DFT results

Cd7HgS6Se2 (P3m1), P substituting for Se (next to 4 Cd), 1 in 6
functional: PBEsol
remark: doubtful
total magnetic moment per cell: 0.190 μB
largest local magnetic moment (spin contribution): 0.052 μB

YMn2B2 (I4/mmm, tetragonal), point defect Al_B, 1 in 10
functional: r²SCAN+rVV10
substitutional energy: 1.25 eV

Ge11Si5 (Cm, monoclinic), point defect P_Ge (site 8 of 11), 1 in 33
functional: HSE06
remark: doubtful
calculated largest Eg near the Fermi energy: 0.653 eV

RbLiSnBrCl5 (P1)
functional: HSE06
enthalpy of formation: -1.45 eV atom⁻¹

Zr3Pd4Sb4 (P1), neutral Pd vacancy (site 3 of 4), 33-atom cell
functional: HSE06
DOS near EF (about ±0.4 eV): 0.235 states/eV per atom

Li3TaO4 (P2/c, monoclinic), point defect Mg_Li (site 3 of 3), 1 in 12
functional: r2SCAN
total magnetic moment per cell: 0.999 μB
largest local magnetic moment (spin contribution): 0.337 μB

LaAl2Ge2 (P-3m1, trigonal)
functional: SCAN
DOS near EF (about ±0.4 eV): 0.352 states/eV per atom

Zr2V3Ir (P63/mmc, hexagonal)
functional: r2SCAN
enthalpy of formation: -0.45 eV atom⁻¹